Computed values

We ran DFT (PBEsol) on the (101) surface of CrAl4 [I4/m] (12.1 Å film) and found that its γ_surf is 1.6 J m-2.
We ran vdW-DF2 on In5N2As2Sb(11-20) [R3m, No. 160] (8.0 Å thin film) (remark: doubtful: it includes the strain energy of another functional's geometry) and found that its γ_surf is 0.1 J m-2.
When the (110) surface of AgInSn2 [P4/mmm] (9.3 Å film) is calculated with optB88-vdW (remark: doubtful: it includes the strain energy of another functional's geometry), the γ_surf is 0.4 J m-2.
We ran DFT (LDA) on Ta3In2Se6(10-11) [R32, No. 155] (10.1 Å thin film) (remark: doubtful: it includes the strain energy of another functional's geometry) and found that its γ_surf is 1.1 J m-2.
We ran DFT (PBEsol) on the (010) surface of LaY2ScO6 [Cm] (5.6 Å film) and found that its γ_surf is 1.2 J m-2.
When Ti3Cu4Si2(10-10) [P-62m, No. 189] (10.5 Å thin film) is calculated with PET-MAD-S 1.6 (machine-learned potential), the γ_surf is 2.4 J m-2.
We ran HISS+SOC on Cs2HfCl4Br2(100) [C2/m, No. 12] (6.4 Å thin film) (remark: doubtful: it includes the strain energy of another functional's geometry) and found that its γ_surf is 0.1 J m-2.
When AgZnInSe3(010) [Cm, No. 8] (4.1 Å thin film) is calculated with r2SCAN+D3(BJ)-ATM (remark: doubtful: it includes the strain energy of another functional's geometry), the γ_surf is 0.4 J m-2.
When PbSnSe2(100) [P4/nmm, No. 129] (4.4 Å thin film) is calculated with MS0 (remark: doubtful: it includes the strain energy of another functional's geometry), the γ_surf is 0.2 J m-2.
When the (11-20) surface of ScHfN [P3m1] (6.4 Å film) is calculated with DFT (r2SCAN), the γ_surf is 2.0 J m-2.
We ran vdW-DF-C09 on the (001) surface of CrCoP [Pnma] (6.6 Å film) (remark: doubtful: it includes the strain energy of another functional's geometry) and found that its γ_surf is 2.9 J m-2.
We ran r2SCAN+D3(BJ)-ATM on BaRhGe3(100) [I4mm, No. 107] (9.0 Å thin film) and found that its γ_surf is 1.0 J m-2.